Computed values

1. NdFe4Co (P-6m2): r2SCAN meta-GGA (remark: 4f moments left out) net magnetization 1.91 Bohr magnetons per atom
2. beta-arsenic(III) telluride (R-3m): HSE06+D3 net magnetization 0.00 Bohr magnetons per atom
3. Ag2HgGeTe4 (I-4): r2SCAN+rVV10 net magnetization 0.00 Bohr magnetons per atom
4. trirutile-type magnesium ditantalate, temperature: 300, mass of: Ta, mass: 121.8: Boltzmann equation in r2SCAN, with Ta's mass set to 121.8 relative coherence contribution to the lattice thermal conductivity at 300 K (BTE, r2SCAN, one element's mass changed) 9.14 %, relative weight of four-phonon processes in the scattering of heat-conducting phonons at 300 K after changing the mass of one atomic species (r2SCAN Boltzmann transport) 13.2 %, mean free path Λ_50 at which the normalized cumulative κ_lat reaches 0.5 (r²SCAN BTE, one element's mass modified, T = 300 K) 22.7 nm, BTE-calculated LTC along the a axis at 300 K using r2SCAN with one element assigned a different mass 6.85 W/mK, b-direction κ_ph at 300 K from the Peierls–Boltzmann equation at the r²SCAN level, with one element assigned a different atomic mass 6.85 W/mK, c-axis lattice thermal conductivity at 300 K from the Boltzmann transport equation in r2SCAN with the atomic mass of one element altered 6.56 W/mK
5. LaRh3B2 (P6/mmm), spin-orbit: if heavy: linear response in r2SCAN electron-phonon mass enhancement parameter λ at the r2SCAN level, after any spin-orbit coupling correction 0.83
6. Ba5Bi2O2 (Ima2): MPB, on r2SCAN with the gap of HSE06 shortest wavelength with anomalous dispersion in a waveguide 1244 nm
7. beta-SrGe(PO4)2: a calculation of effective masses (r2SCAN on HSE06's structure, without spin-orbit coupling) magnitude of the exchange splitting of the conduction band edge 0.00 eV, energy of the next band above the CBM at the same k-point, relative to the CBM 1.89 eV, minimum VB1–VB2 splitting over states near the VBM 0.17 eV, minimum eigenvalue of the hole effective-mass tensor 1.37 mₑ, highest hole effective mass in any crystal direction 26.04 mₑ, energy separation between the VBM and the opposite-spin valence band edge 0.00 eV
8. Fe9O10 (P-1), gap: HSE06, wavelength: 589, thickness: 500: an independent-particle absorption spectrum (r2SCAN+U, shifted to HSE06's gap) calculated energy of the absorption threshold above the fundamental gap 0.11 eV, refractive index at 589 nm 2.25, birefringence Δn at 589 nm 0.622